| Crystal | Space group | Case | Method | Remark | E_form [eV] |
|---|---|---|---|---|---|
| MgZrPdZn | F-43m, No. 216 | neutral Zr(Mg) defect, 32-atom cell, from the pure elements | OFR2 | doubtful: it includes the strain energy of another functional's geometry | 0.5 |